Simulation summary

compound & method & remark & result \\
\hline
interface of Ga₀.₅In₀.₅P with AlAs grown on In₀.₁₂₅Ga₀.₈₇₅As(001) & HSE06 with spin–orbit coupling & - & electron barrier from the first layer into the second -0.00445 eV; hole barrier from the first layer into the second 0.101 eV; theoretical first layer's gap 1.84 eV; theoretical second layer's gap 1.93 eV \\
Fm-3m Al(100) on Pnnm RuAs2(101) & r²SCAN+rVV10 & - & shortest distance across 2.45 Å; interface dipole -0.318 eV \\
cubic RuAl(110)/hexagonal SrAgP(0001) stack, fit 3 & r²SCAN+rVV10 with HSE06 band edges & this method failed a lab check: a barrier's change between two metals on one substrate & electron barrier 0.610 eV; hole barrier 0.333 eV \\
R-3m PdCoO2(0001) on Fd-3m Si(111) & r²SCAN+rVV10 with HSE06 band edges & this method failed a lab check: a barrier's change between two metals on one substrate & electron barrier 0.427 eV; hole barrier 0.689 eV \\
cubic Cu₃NbSe₄(100)/tetragonal BaTiO₃(100) heterojunction & r²SCAN+rVV10 with HSE06 band edges & - & valence offset (film less substrate) -0.144 eV; conduction offset (film less substrate) -1.28 eV \\
fluorite-type PtIn₂(111) covered by orthorhombic Cr₃C₂(001) & r²SCAN+rVV10 & - & work of separation 2.50 J/m²; shortest distance across 2.58 Å; contact potential 0.571 eV \\
TiN(001) on NaTaO3(120) (orthorhombic perovskite structure) & r²SCAN+rVV10 with HSE06 band edges & - & electron barrier -0.271 eV \\
rhombohedral YOF(0001) covered by kagome CoSn(101̄0) & r²SCAN+rVV10 & - & shortest distance across 2.07 Å \\